Simulation summary

Q: What does rev-vdW-DF2 give for loss of one Br atom from adsorbed SiBrI<sub>3</sub> to the surface, forming SiI<sub>3</sub>* and Br*, on Si-terminated WSi<sub>2</sub>(112) in the tetragonal phase (remark: the barrier may be far too high, as the path may not begin at the reactant's lowest pose; the saddle is mainly another motion than the bond's breaking; further bonds break past the saddle)?
A: The Br-Si distance in the transition state (breaking bond) is 2.41 Å, the magnitude of the transition state's imaginary frequency (rigid slab) is 29 cm-1, the net Bader charge on the adsorbate in the transition state is -0.85 e and the zero-point correction to the forward barrier is 0.00 eV.

Task: estimate the RPBE//rev-vdW-DF2 result for CH<sub>2</sub>NH<sub>2</sub>(a) → CH<sub>2</sub>(a) + NH<sub>2</sub>(a) on the molybdenum (111) surface (remark: not checked against measurements).
Answer: reaction energy (each species adsorbed separately) -0.78 eV

Task: estimate the r2SCAN+rVV10 result for the (101) surface of anatase TiO<sub>2</sub>, initially clean, following adsorption of 5.2 HF nm⁻² (cell area 1.16 nm²).
Answer: mean Bader charge before the modification (surface O bonded to 1 H of the added atoms) -1.04 e, mean Bader charge after the modification (surface O bonded to 1 H of the added atoms) -1.23 e, mean length of the intact back bonds to Ti before the modification (surface O bonded to 1 H of the added atoms) 1.829 Å and mean length of the intact back bonds to Ti after the modification (surface O bonded to 1 H of the added atoms) 1.994 Å

Task: estimate the HSE06 result for manganese incorporated on the carbon sublattice in 3C-CSi (F-43m) (q = +2, 2S = 3, relaxed to a structure like Mn_i + adjacent vacancy) (remark: from a small supercell, whose images affect the defect strongly).
Answer: on-site force constant of Mn (softest direction) 15.0 eV/Å², on-site force constant of Mn (intermediate direction) 24.7 eV/Å² and on-site force constant of Mn (stiffest direction) 24.7 eV/Å²

Q: What does LAK on r2SCAN geometries give for an In atom (with a share of the trapped electrons; neighbours O at 2.10, 2.19, 2.34 and 2.63 Å; nearest metal Zn at 2.86 Å; 2.0 Å from the defect) at an O vacancy holding one H (charge -1; as H on metal; the missing O was bonded to 1 In, 2 Ga and 1 Zn; nearest metals Zn at 1.6 Å, In at 2.0 Å, Ga at 2.3 Å, In at 3.2 Å and Ga at 3.4 Å) in amorphous InGaZnO4 of low density (5.24 g/cm³) (remark: such values missed their lab check, which had only other elements; a learned potential made the glass; it may ionize in a larger cell; metals trap two of the electrons, and in HSE06 such forms are almost never as stable as charge +1; the sign means little, as η is near 1)?
A: The quadrupole coupling C_Q of ¹¹⁵In is -304 MHz and the field-gradient asymmetry η is 0.92.

Q: What does transition-state theory on r2SCAN+rVV10 give for the reaction C4H12NSi* + H2O → C4H13NOSi + H* at a full inhibitor layer of bis(dimethylamino)dimethylsilane (bound by SiMe2(NMe2)2 + H* → SiC4H12N* + C2H7N; 0.7 per nm²) on methyl-terminated amorphous SiO<sub>2</sub> with residual OH (2.8 Si-CH<sub>3</sub> and 1.4 OH per nm²), a model of SiOCH (in-plane cell area 1.45 nm², pressure of the gas 10 Pa) (remark: this method missed its lab check on layers' densities and losses; one patch of a glass that a learned potential made; the slab may have a lower form)?
A: The log10 of the net rate per site in s⁻¹, ignoring competing reactions (150 °C) is -15.9, the log10 of the net rate per site in s⁻¹, ignoring competing reactions (250 °C) is -12.9, the log10 of the net rate per site in s⁻¹, ignoring competing reactions (350 °C) is -10.8 and the log10 of the net rate per site in s⁻¹, ignoring competing reactions (450 °C) is -9.3.

Task: estimate the optB88-vdW//rev-vdW-DF2 result for a layer of adsorbed CN on the Si-terminated PtSi(011) slab (axes labelled so that b < a < c) (A = 1.58 nm²) (remark: not checked against measurements; the surface itself rearranges; lies above a mixture of thinner and denser layers in rev-vdW-DF2).
Answer: mean formation energy per adsorbate (7.6 per nm², against CH4(g), NH3(g) and H2(g)) 2.61 eV

Q: What does DD-RSH-CAM give for Ti on Ge's site in alpha-GeSe (Pnma) (remark: unreliable, as a larger cell changes the relaxation energy greatly; this method missed its lab check on levels)?
A: The relaxation energy (electron capture at charge +1) is 0.18 eV and the mean phonon energy (electron capture at charge +1) is 22 meV.

Task: estimate the DD-PBE0 on HSE06 geometries result for substitutional iron on the aluminum site (Fe<sub>Al</sub>) in corundum (Al<sub>2</sub>O<sub>3</sub>) (charge -2, spin 3/2, about C3 symmetry, nucleus: O with 3 Al at 1.78 to 1.89 Å and 1 Fe at 2.29 Å, 2.29 Å from the atom with the most spin, mean of 3 alike).
Answer: isotropic ¹⁷O hyperfine coupling a -11.3 MHz, axial ¹⁷O hyperfine coupling b (A∥ = a + 2b) -1.77 MHz, quadrupole coupling eQVzz/h of ¹⁷O 2.82 MHz and net spin on the atom (in its Voronoi cell) 0.028 electrons

Task: estimate the transition-state theory on ωB97M-V//r2SCAN+rVV10 result for the reaction O-H* + HfCl4 → O-HfCl3* + HCl at a full inhibitor layer of acetic acid (bound by AcOH + OH* → C2H3O2* + H2O; 6.7 per nm²), less one molecule per cell, on OH-terminated amorphous HfO<sub>2</sub> (6.7 OH nm⁻²) (in-plane cell area 1.19 nm², pressure of the gas 10 Pa) (remark: not checked against measurements; from a constrained structure, not a true saddle; one patch of a glass that a learned potential made; with estimated vibrations).
Answer: log10 of the net rate per site in s⁻¹, ignoring competing reactions (150 °C) -2.9, log10 of the net rate per site in s⁻¹, ignoring competing reactions (250 °C) 0.1 and log10 of the net rate per site in s⁻¹, ignoring competing reactions (350 °C) 2.1

Task: estimate the ωB97X-D3(BJ) result for the gas-phase reaction Hf(CH3O)(MeCp)2(CH3) + cyclo[CH2SiH2CH2SiH2] → Hf(CH2SiH2CH2SiH2CH3)(CH3O)(MeCp)2 (second reactant: a molecular model of a carbosilane ring of two Si; surface modeled: a low-k organosilicate) (remark: another of the model's groups binds in the highest saddle, which may lie too low).
Answer: activation entropy at 298 K and 1 bar (from separated reactants, singlet path) -228.1 J/(mol K) and zero-point contribution to the activation enthalpy (from separated reactants, singlet path) 14.1 kJ/mol

Q: What does LDA give for the perovskite polymorph of BaZrO<sub>3</sub> (pseudomorphic (001) layer, equibiaxial strain -3%, crystal symmetry I4/mcm) (remark: not checked against measurements)?
A: The strain energy relative to the stress-free cell is 115.0 meV per formula unit and the mean in-plane stress (positive if tensile) is -9.5 GPa.

Task: estimate the r2SCAN result for an H atom (neighbours In at 1.74 Å (which has 5 O), In at 2.14 Å (4 O); nearest O at 2.62 and 2.71 Å) at interstitial H (charge -1; as H on metal; nearest metals In at 1.7 Å, In at 2.1 Å, In at 3.1 Å, In at 3.5 Å and Ga at 4.0 Å) in amorphous 3:1:1 indium-gallium-zinc oxide (remark: such values missed their lab check, which had only other elements; a learned potential made the glass; usually not the lowest form at this charge; includes a lasting rearrangement of the glass).
Answer: quadrupole coupling C_Q of ²H 0.069 MHz and field-gradient asymmetry η 0.19

Task: estimate the r2SCAN molecular dynamics result for one impact of a neutral 4 eV Xe atom on bare Pt(111) surface (45° off-normal incidence, aimed along a line 1.30 Å from one top-layer Pt atom and 0.93 Å from another, substrate temperature 0 K, depths relative to the highest substrate atom, negative above it) (remark: one trajectory, not a mean).
Answer: depth of the projectile (at 1.3 fs) -4.39 Å, depth of the projectile (at 27.2 fs) -3.94 Å, depth of the projectile (at 53.7 fs) -3.47 Å, depth of the projectile (at 80.1 fs) -3.00 Å, depth of the projectile (at 107.1 fs) -2.55 Å and depth of the projectile (at 136.2 fs) -2.14 Å

Q: What does r2SCAN give for an O atom (bonded to 2 In and 2 Zn at 1.97 to 2.15 Å) in amorphous 4:2:3 indium-gallium-zinc oxide (quenched sample no. 6, free of defects) (remark: such values missed their lab check; a learned potential made the glass)?
A: The quadrupole coupling C_Q of ¹⁷O is 1.70 MHz and the field-gradient asymmetry η is 0.28.

Task: estimate the RPBE//rev-vdW-DF2 result for the dissociation of adsorbed Al(CH<sub>3</sub>)<sub>3</sub>F into adsorbed Al(CH<sub>3</sub>)<sub>2</sub>F and CH<sub>3</sub> on the Al-terminated Al<sub>3</sub>Ti(110) surface (remark: this method puts whole depositions too far uphill).
Answer: reaction energy (each species adsorbed separately) -0.20 eV

Task: estimate the PBE0-D3(BJ)//ωB97X-D3(BJ) result for the gas-phase dissociative electron attachment e⁻ + Mo(tBu)Cl5 → Mo(tBu)Cl4⁻ + Cl (remark: not checked against measurements; the neutral has a lower form).
Answer: thermochemical threshold energy at 0 K -2.16 eV

Q: What does rev-vdW-DF2//r2SCAN+rVV10 give for the reaction Si-H* + Si2Cl6 → Si-Si(SiCl3)Cl2* + HCl on H-passivated Si(100)-2×1 with each dimer atom bonded to one H (supercell area of 1.18 nm²) (remark: not checked against measurements)?
A: The reaction energy (from the separated reactants to the adsorbed products) is 0.30 eV, the reaction energy (from the separated reactants to the separated products) is 0.29 eV and the desorption energy of the gaseous product is -0.02 eV.

Task: estimate the rev-vdW-DF2 with HSE06 band edges result for substitutional gold on the zirconium site (Au<sub>Zr</sub>) in monoclinic HfO<sub>4</sub>Zr (P2<sub>1</sub>) (ordered alloy, chemical potentials referenced to the elemental phases) (remark: not checked against measurements).
Answer: formation energy with Fermi level in mid gap 10.71 eV and most stable charge with Fermi level in mid gap -1 e

Task: estimate the r2SCAN+rVV10//rev-vdW-DF2 result for SiClI adsorbed on the Si-terminated (112) surface of tetragonal MoSi<sub>2</sub> (remark: the same calculation in rev-vdW-DF2 missed its lab check).
Answer: formation energy (against HCl(g), SiH4(g), HI(g) and H2(g)) -2.49 eV

Task: estimate the ωB97X-D3(BJ) result for gaseous IrF3(NH2)⁻ (triplet, anion of: amidotrifluoroiridium).
Answer: zero-point energy 0.848 eV, lowest harmonic wavenumber 110 cm-1 and highest harmonic wavenumber 3675 cm-1

Task: estimate the RPBE//rev-vdW-DF2 result for the reaction Rh(cod)(Cp)* → Rh(cod)* + (Cp)* on Rh(111) precovered with 10.2 H per nm² (1.57 nm² cell, cod: 1,5-cyclooctadiene) (remark: the clean surface's value is doubtful; the saddle is mainly another motion than the bond's breaking).
Answer: energy of the transition state less that on the clean surface, both relative to the gas 0.44 eV

Q: What does r2SCAN give for the +2 charge state of the peroxide created when holes self-trap in amorphous In<sub>2</sub>O<sub>3</sub> (on atoms up to a few Å from a valence-band-edge O atom initially bound to In (2.03 Å), In (2.07 Å) and In (2.07 Å)) (remark: a learned potential made the glass; not checked against measurements, and a related check on crystals missed; a single hole may be bound too weakly; one site in one model; the holes would rather be in the valence band)?
A: The effective correlation energy U is -0.46 eV.

Q: What does PBEsol + Boltzmann transport with a constant mean free path give for orthorhombic Mg<sub>2</sub>Pb (Pnma) (at the r2SCAN equilibrium geometry, lattice constants ordered b < a < c) (remark: the same calculation in r2SCAN missed its lab check; a component's sign depends on the scattering that is assumed)?
A: The ordinary weak-field Hall coefficient at 295 K (negative if electron-like) (field along a) is -1.14 ×10⁻¹⁰ m³/C, the ordinary weak-field Hall coefficient at 295 K (negative if electron-like) (field along b) is -10.3 ×10⁻¹⁰ m³/C, the ordinary weak-field Hall coefficient at 295 K (negative if electron-like) (field along c) is -2.48 ×10⁻¹⁰ m³/C and the ordinary weak-field Hall coefficient at 295 K (negative if electron-like) (averaged over directions) is -4.65 ×10⁻¹⁰ m³/C.

Q: What does RPBE on r2SCAN geometries give for vacancy-mediated cobalt diffusion in hexagonal CMo (P-6m2) (at a C lattice site with a paired C vacancy, rich limits bounded by the pure elements or by spontaneously forming vacancies, no competing compounds included) (remark: the same calculation in r2SCAN missed its lab check; diffusion in real samples may be far faster)?
A: The activation energy of diffusion with equilibrium vacancies (Mo-rich) is 3.09 eV and the activation energy of diffusion with equilibrium vacancies (C-rich) is 3.46 eV.

Task: estimate the scalar-relativistic r2SCAN result for a two-atom system of uncharged P and In in free space (Φ = V/V<sub>C</sub>, with V<sub>C</sub> the bare-nucleus Coulomb repulsion, lowest electronic state found) (remark: not checked against measurements).
Answer: screening function (0.6 Å apart) 0.0451, screening function (0.7 Å apart) 0.0322, screening function (0.8 Å apart) 0.0222, screening function (0.9 Å apart) 0.0152, screening function (1 Å apart) 0.0105 and screening function (1.1 Å apart) 0.00743

Q: What does r2SCAN+rVV10 give for AlCl3 on wurtzite ZnO(0001) fluorinated with 5.6 nm⁻² bridging F (molecular adsorbate, areal density 0.92 nm⁻²) (remark: partly dissociated, with a bond stretched by over 18%; the slab has an unscreened polarization field; at best metastable, as a reacted form is lower in r2SCAN+rVV10; a bond of the surface opens)?
A: The shortest bond from adsorbate Cl to surface Zn is 2.26 Å, the shortest bond from adsorbate Al to surface F is 1.73 Å and the largest change in Al-Cl bond length on adsorption is 0.506 Å.

Task: estimate the r2SCAN ΔSCF on r2SCAN+rVV10 geometries result for a surface Al atom (bonded to 6 Ni and 2 Al, and to N of the adsorbate; 0.4 Å above the adsorbate-free surface's top heavy atom; one of 2 alike) beside intact adsorbed Ti(NMe2)4 on pristine NiAl (110) facet (1.08 nm⁻² coverage) (remark: its lab check passed, but had no case like this; its calibration, in a metal, may not carry over).
Answer: core-level Al 2p3/2 binding energy (from the Fermi level, calibrated to one measured line) 72.60 eV

Task: estimate the r2SCAN result for the (21-34) twin boundary in ruthenium with the hexagonal close-packed structure (remark: not checked against measurements).
Answer: work of separation 4.90 J/m²

Task: estimate the PBEsol ΔSCF on r2SCAN+rVV10 geometries result for an O atom (bonded to O, and to N of the surface) of intact adsorbed O2 on bare β-Si3N4(0001) (coverage 0.67 per nm²) (remark: not checked against measurements; the surface is metastable, as it has a lower form; at best metastable, as a reacted form is lower; less sure, as electrons probably drifted into a level that the hole pulls down).
Answer: core-level O 1s binding-energy shift (relative to O bonded to 2 H in gaseous H2O) -0.25 eV

Q: What does r2SCAN give for a Zn atom (bonded to 4 O at 1.92 to 2.05 Å) in amorphous indium zinc oxide with an atomic In:Zn ratio of 1:2 (quenched sample no. 1, free of defects) (remark: such values missed their lab check; a learned potential made the glass)?
A: The quadrupole coupling C_Q of ⁶⁷Zn is 19.6 MHz and the field-gradient asymmetry η is 0.45.

Q: What does PBE0-D3(BJ)//ωB97X-D3(BJ) give for the gas-phase dissociative ionization e⁻ + ClCN → CCl + N⁺ + 2 e⁻ (parent molecule: cyanogen chloride)?
A: The thermochemical threshold energy at 0 K is 22.58 eV.